CdTe [P6₄22]
functional: r²SCAN+rVV10
gap slope with pressure: 64.4 meV/GPa
calculated gap slope with log volume: -3.08 eV
calculated least direct gap slope with log volume: -4.97 eV
hydrostatic bulk modulus: 47.8 GPa
lab value: CdTe (4-coordinated): bulk modulus = 42 GPa; CdTe (F-43m): pressure slope of the gap = 80 meV/GPa (direct)

ThPtAl4Ge2 [R-3m]
functional: r²SCAN
electrons per atom (filled shells, Th 6d): 2.7
band centre from the Fermi level (filled shells, Th 6d): -3.10 eV
electrons per atom (filled shells, Th 5f): 0.5
band centre from the Fermi level (filled shells, Th 5f): -1.94 eV
electrons per atom (filled shells, Pt 5d): 9.0
band centre from the Fermi level (filled shells, Pt 5d): -4.89 eV